DFT results

vdW-DF2 gives cubic Sc3In a near-Fermi-level density of states (DOS, window half-width ≈ 0.2 eV) of 1.965 states/eV per atom, a Fermi-surface average of vF of 1.576 10⁵ m/s, a modulus of rigidity (Hill average) of 28.69 GPa, an E_Hill of 73.92 GPa, a C11 of 88.34 GPa and a C12 of 43.09 GPa. LDA gives Sc3TaCo4 [P4/mmm] (+2% equibiaxial strain in (001)) a near-Fermi-level density of states (DOS, window half-width ≈ 0.2 eV) of 0.983 states/eV per atom. PBEsol+SOC gives NbC (niobium carbide) [P-6m2] (uniaxial [0001] strain of +1.6%) a near-Fermi-level density of states (DOS, window half-width ≈ 0.2 eV) of 0.845 states/eV per atom and a Fermi-surface average of vF of 3.576 10⁵ m/s. WC gives HfRh5 [Cmmm] a near-Fermi-level density of states (DOS, window half-width ≈ 0.2 eV) of 1.147 states/eV per atom. optB86b-vdW gives CoNi [C2/m] a near-Fermi-level density of states (DOS, window half-width ≈ 0.2 eV) of 1.101 states/eV per atom, a Fermi-surface average of vF of 2.680 10⁵ m/s, a spin polarization around the Fermi energy of -72.52 %, a largest on-site spin moment of 1.652 μ_B and a relative energy vs. the P4/nmm polymorph of 9.53 meV/atom. When CoNi (Fm-3m) is measured, the ordered moment is 1.8 μB (for Co, neutron diffraction). LDA predicts that Ta2Zn [Fmmm] (+1% uniaxial strain along [010]) has a near-Fermi-level density of states (DOS, window half-width ≈ 0.2 eV) of 0.813 states/eV per atom and a Fermi-surface average of vF of 4.448 10⁵ m/s. mBEEF predicts that Mg2PtPd3 [Cmmm] (+1.5% equibiaxial strain in (001)) has a near-Fermi-level density of states (DOS, window half-width ≈ 0.2 eV) of 0.426 states/eV per atom. PBEsol gives Al4Ni3Ag [P-4m2] (uniaxial [001] strain of +0.8%) a near-Fermi-level density of states (DOS, window half-width ≈ 0.2 eV) of 0.334 states/eV per atom, a total energy per atom referenced to zero strain of 0.377 meV/atom and a uniaxial stress (+ tensile, − compressive) of 1.260 GPa. HSE06 predicts that Ti4Mo3 [C2/m] has a near-Fermi-level density of states (DOS, window half-width ≈ 0.2 eV) of 0.803 states/eV per atom. mTASK gives Mg3NbAu4 [P4/mmm] a near-Fermi-level density of states (DOS, window half-width ≈ 0.2 eV) of 0.352 states/eV per atom. PBEsol predicts that TaTi3P4 [C2] (at 12 GPa) has a near-Fermi-level density of states (DOS, window half-width ≈ 0.2 eV) of 0.867 states/eV per atom. r²SCAN+SOC predicts that CsCl-type cobalt monosilicide [Pm-3m] (-3% equibiaxial strain in (001)) has a near-Fermi-level density of states (DOS, window half-width ≈ 0.2 eV) of 0.429 states/eV per atom, a largest on-site spin moment of 0.734 μ_B and a maximum absolute local orbital moment of 0.014 μ_B. LDA (VWN) gives AgMnF3 [Pm-3m] a near-Fermi-level density of states (DOS, window half-width ≈ 0.2 eV) of 0.212 states/eV per atom, a spin polarization around the Fermi energy of 70.21 % and a largest on-site spin moment of 4.133 μ_B. rev-vdW-DF2 predicts that TaPt2Ni [Pmmn] has a near-Fermi-level density of states (DOS, window half-width ≈ 0.2 eV) of 0.519 states/eV per atom. LAK gives SrGa2 (strontium digallide) [P6/mmm] (+4.5% strain along the [1-100] axis, no transverse cell relaxation) a near-Fermi-level density of states (DOS, window half-width ≈ 0.2 eV) of 0.450 states/eV per atom, a Fermi-surface average of vF of 5.393 10⁵ m/s and a uniaxial stress (+ tensile, − compressive) of 4.546 GPa. HSE06 predicts that Y3RhPd2Ga3 [P-62m] has a near-Fermi-level density of states (DOS, window half-width ≈ 0.2 eV) of 0.566 states/eV per atom. r2SCAN predicts that La4Sn2O [I4/mmm] (remark: doubtful: the average over energy may be far from the value at the Fermi level itself, and can even change the other way) has a near-Fermi-level density of states (DOS, window half-width ≈ 0.2 eV) of 1.154 states/eV per atom. rev-vdW-DF2+SOC predicts that CdI2-type vanadium ditelluride (uniaxial [0001] strain of -0.5%) has a near-Fermi-level density of states (DOS, window half-width ≈ 0.2 eV) of 0.756 states/eV per atom, a largest on-site spin moment of 0.815 μ_B and a maximum absolute local orbital moment of 0.011 μ_B. MGGAC gives Ba2UCuS6 [Fm-3m] a near-Fermi-level density of states (DOS, window half-width ≈ 0.2 eV) of 0.795 states/eV per atom. HSE06 gives MnRhCoSi [F-43m] (-1% equibiaxial strain in (001)) a near-Fermi-level density of states (DOS, window half-width ≈ 0.2 eV) of 0.211 states/eV per atom, a spin polarization around the Fermi energy of 65.23 % and a largest on-site spin moment of 3.756 μ_B. TPSS predicts that Sn4CSi3 [Amm2] has a near-Fermi-level density of states (DOS, window half-width ≈ 0.2 eV) of 0.101 states/eV per atom. r2SCAN predicts that Co2NiGa3 [P4/mmm] (-1% biaxial strain in the (001) plane) has a near-Fermi-level density of states (DOS, window half-width ≈ 0.2 eV) of 0.407 states/eV per atom, a total energy per atom referenced to zero strain of 0.444 meV/atom and a mean biaxial stress (tension positive) of -0.980 GPa. LDA predicts that TiNi5As [P4/mmm] has a near-Fermi-level density of states (DOS, window half-width ≈ 0.2 eV) of 0.467 states/eV per atom. r2SCAN predicts that NaCu2LaSb2 [P-3m1] has a near-Fermi-level density of states (DOS, window half-width ≈ 0.2 eV) of 0.112 states/eV per atom. r2SCAN predicts that FeCo3Pt [P21/m] (+1.5% equibiaxial strain in (001)) has a near-Fermi-level density of states (DOS, window half-width ≈ 0.2 eV) of 0.724 states/eV per atom, a spin polarization around the Fermi energy of -57.77 % and a largest on-site spin moment of 2.999 μ_B. PBEsol gives YC (yttrium monocarbide) [Cmcm] (lattice parameters set to YB values) a near-Fermi-level density of states (DOS, window half-width ≈ 0.2 eV) of 0.498 states/eV per atom and a Fermi-surface average of vF of 4.562 10⁵ m/s. GFN1-xTB (tight binding) gives GeSi6C3 [R3m] (under 4.5 GPa pressure) a near-Fermi-level density of states (DOS, window half-width ≈ 0.2 eV) of 0.356 states/eV per atom. optB86b-vdW predicts that Fe3Pt2Ni [P3m1] has a near-Fermi-level density of states (DOS, window half-width ≈ 0.2 eV) of 1.057 states/eV per atom, a spin polarization around the Fermi energy of -64.13 % and a largest on-site spin moment of 2.832 μ_B. SOGGA11 gives TiAgPtAl [I-4m2] a near-Fermi-level density of states (DOS, window half-width ≈ 0.2 eV) of 0.447 states/eV per atom and a Fermi-surface average of vF of 2.813 10⁵ m/s. SG4 predicts that Ta4Mo [R-3m] has a near-Fermi-level density of states (DOS, window half-width ≈ 0.2 eV) of 1.059 states/eV per atom, a modulus of rigidity (Hill average) of 77.37 GPa, an E_Hill of 207.9 GPa, a C11 of 318.2 GPa, a C12 of 179.6 GPa and a C13 of 164.0 GPa. AM05 predicts that CoNi5 [P4/mmm] (+0.5% biaxial strain in the (001) plane) has a near-Fermi-level density of states (DOS, window half-width ≈ 0.2 eV) of 1.421 states/eV per atom, a spin polarization around the Fermi energy of -76.11 % and a largest on-site spin moment of 1.630 μ_B. r2SCAN gives YSn2 [P6/mmm] a near-Fermi-level density of states (DOS, window half-width ≈ 0.2 eV) of 0.696 states/eV per atom and a Fermi-surface average of vF of 6.225 10⁵ m/s.